Simulation summary

Task: estimate the LDA on r2SCAN+rVV10 geometries result for a vacuum-separated ZrO2 (-101) slab containing 10 cation layers and constructed from the monoclinic structure (space group P21/c) (unpassivated) (remark: not checked against measurements).
Answer: surface energy (mean of both faces) 1.52 J/m², energy relative to the bulk monoclinic (P21/c) phase 334.7 meV per cation and magnitude of the difference between its faces' vacuum levels 0.00 eV